Simulation summary

trigonal Hg4 S1 Se1 Te2 (space group P3m1) / HSE03 / calculated band gap 0.0 eV
InGaTe<sub>3</sub> (space group P2<sub>1</sub>/m) / HSE06+D3(BJ) (remark: without LO-TO splitting) / highest zone-center phonon frequency 235 cm-1
D03-ordered Fe<sub>3</sub>Al, -1% biaxial strain in the (001) plane / SevenNet-0 (machine-learned potential) / volume 12 Å³/atom
CsKLi2ZrSe4 (space group P2) / MS1 / volume 32 Å³/atom
Na<sub>3</sub>TeO<sub>3</sub>F<sub>3</sub> (space group R3), at 6 GPa / MACE-MPA-0+D3(BJ) (machine-learned potential) / volume 12 Å³/atom
RuIr<sub>3</sub> (space group P4/mmm), on the lattice of FeIr3 / LDA (VWN) / density of states within about 0.4 eV of the Fermi level 0.862 states/eV per atom
In3Al2P4Sb (space group R3m) / DFT (PBEsol) (remark: without LO-TO splitting) / highest zone-center phonon frequency 425 cm-1
YAuInAl<sub>4</sub> (space group P4/mmm) / SevenNet-l3i5 (machine-learned potential) / volume 20 Å³/atom